Calculations on tetragonal LaOF with HSE06@PBE yield a calculated Eg (direct) of 7.240 eV.
With HSE, we obtain for zinc-blende CdS (space group F-43m) (-0.5% biaxial strain in the (001) plane) a calculated Eg (direct) of 1.830 eV. Measurements on unstrained CdS (sphalerite, F-43m) find a band gap of 2.4 eV.
Calculations on rutile TiO2 (space group P42/mnm) (+0.75% shear strain between [100] and [001]) with WC yield a calculated Eg (direct) of 1.854 eV. Measurements on unstrained TiO2 (rutile, P42/mnm) find a smallest direct gap of 3.2 eV.
Calculations on ordered Sn0.75Ge0.25O2 (space group Cmmm) with WC yield a calculated Eg (direct) of 0.525 eV.
Calculations on ordered Si0.5Sn0.5 (space group P63mc) with HSE yield a calculated Eg (direct) of 0.750 eV.
Calculations on PtHfZrSe6 (space group R3) with HSE06@PBE yield a calculated Eg (direct) of 1.592 eV.
Calculations on a 2D sheet of ordered Hf0.5Zr0.5Si0.5Ge0.5Te4 with GGA-PBE yield a calculated Eg (direct) of 0.740 eV.
Calculations on a 2D sheet of MoSeTe (-1.5% biaxial strain in its plane) with AM05 (remark: doubtful: the gap is so narrow that the bands may be crossed or inverted) yield a calculated Eg (direct) of 0.280 eV.
Calculations on ordered Sn0.25Ge0.25Si0.5O2 (space group C2) (+1.2% biaxial strain in the (100) plane) with HSE06@PBE yield a calculated Eg (direct) of 5.150 eV.
With DFT-LDA, we obtain for GeSi2 (space group Cm) (+2% uniaxial strain along [100], other dimensions held) a calculated Eg (direct) of 0.324 eV.
Calculations on SnHgCaSe3 (space group P-6) with HSE yield a calculated Eg (direct) of 1.516 eV.
Calculations on Al2S3 (space group Cc) (-4.5% biaxial strain in the (001) plane, other dimensions held) with PW91 yield a calculated Eg (direct) of 2.741 eV. Measurements on unstrained Al2S3 (P61) find a band gap of 4.1 eV.